Formula; Space group; System; Method; Remark; Result
amorphous InGaZnO4 of low density (4.75 g/cm³); -; O atom (bonded to 2 In and 1 Ga at 1.83 to 2.25 Å), defect-free, quenched sample 5; r2SCAN with semicore states; "such values missed their lab check; a learned potential made the glass"; ¹⁷O QCC (C_Q) -3.63 MHz
clean (111) facet of Cu; -; "RuO4 adsorbed on a full inhibitor layer of benzotriazole (bound by benzotriazole → C6H4N3* + ½ H2; 4.7 per nm²), less one molecule per cell,, surface cell area 1.48 nm², p = 10 Pa"; transition-state theory on rev-vdW-DF2//r2SCAN+rVV10; "not checked against measurements; it binds more strongly between the inhibitors; the adsorbed precursor is ionized, so this holds only at about one per cell; with estimated vibrations"; log10 of the equilibrium fractional coverage by the intact molecule at 250 °C, ignoring reactions -7.1
Be-doped rock-salt MgO (1 Be replacing Mg in 16 formula units); -; (111) film, -1% epitaxial strain, Cm phase; DD-PBE0 on r2SCAN+rVV10 geometries; not checked against measurements; computed energy gap 8.0 eV
hexagonal La2O3; P-3m1; H(i) diffusion, path: the lowest for long-range travel within one plane, charge +1; PBEsol; "a rival form or path lies close; not checked against measurements"; "migration volume ΔV_m = ∂E_m/∂P -0.4 Å^3; strain derivative of the migration barrier for biaxial strain in the (001) plane (tensile positive) 121 meV/%; (∂E_m/∂ε)_min over orientations, uniaxial stress along [100], tension positive 15 meV/%; maximum strain derivative of the migration barrier over orientations, uniaxial stress along [100] (tensile strain positive) 42 meV/%"
clean RuAl(110) surface after uptake of 1.0 O atoms/nm²; -; reaction H2O(g) → O(surface) + H2(g), 1.00 nm² supercell; rev-vdW-DF2//r2SCAN+rVV10; "r2SCAN+rVV10 missed its lab check; r2SCAN+rVV10's magnetism here may be an artefact"; mean energy change of the reaction on going from zero to this coverage -0.72 eV
monoclinic HfO2; P2_1/c; Hf-site Li, spin-polarized, total moment 0 μB at charge state -1 and 1 μB at charge state -2, not the lowest-energy structure but a metastable one at charge state -2; HISS; "one charge is never the lowest (negative U); from an extrapolated curve; such values missed their lab check"; "reorganization energy in charge state -1, from the optimized geometry of charge state -2 3.76 eV; reorganization energy in charge state -2, from the optimized geometry of charge state -1 4.67 eV"
LaOs2B2; Fddd; r2SCAN-relaxed structure, a < b < c; r2SCAN with spin–orbit coupling + Boltzmann transport with a constant relaxation time; "the same calculation in r2SCAN missed its lab check on Hall coefficients for a constant mean free path; the mean Hall coefficient's sign depends on the scattering that is assumed; so anisotropic that a polycrystal's value can lie far from the mean"; "weak-field ordinary Hall coefficient at 295 K with the magnetic field along the a axis -4.45 ×10⁻¹⁰ m³/C; normal Hall coefficient at 295 K (low field along b, negative for n-type conduction) -3.03 ×10⁻¹⁰ m³/C; R_H (ordinary, B → 0, B ∥ c, T = 295 K, negative if electron-like) 0.947 ×10⁻¹⁰ m³/C; ordinary ⟨R_H⟩ (295 K, B → 0, orientation average) -2.18 ×10⁻¹⁰ m³/C"
*Al(C2H5)3F → *Al(C2H5)2F + *C2H5 on the Al-terminated (110) facet of Al3Ti; -; -; optB88-vdW//rev-vdW-DF2; the same calculation in rev-vdW-DF2 missed its lab check; E_TS − E_IS, with the adsorbed reactant as initial state 0.41 eV